Calculated properties

1. Ca3Zn2In9 in Immm: DFT-r2SCAN states at the Fermi level 0.35 per eV per atom
2. cubic NiIn$_{2}$ in Fm-3m, #225: DFT-r2SCAN states at the Fermi level 0.43 per eV per atom
3. YCo2Ga2 in P4/nmm: DFT-r2SCAN states at the Fermi level 0.69 per eV per atom
4. tetragonal TiNb$_{2}$Ge$_{2}$ in P4/mbm, #127: DFT-r2SCAN states at the Fermi level 0.27 per eV per atom
5. orthorhombic Ta$_{6}$NbIr in Cmmm, #65: DFT-r2SCAN states at the Fermi level 0.94 per eV per atom
6. monoclinic Ba$_{8}$Pd$_{2}$PtIn in P2/m, #10: DFT-r2SCAN states at the Fermi level 0.57 per eV per atom
7. tetragonal Ti$_{2}$Ir$_{2}$PdCuAl$_{2}$ in P-4m2, #115: DFT-r2SCAN states at the Fermi level 0.64 per eV per atom
8. orthorhombic NaAuSn in Pnma, #62: DFT-r2SCAN states at the Fermi level 0.23 per eV per atom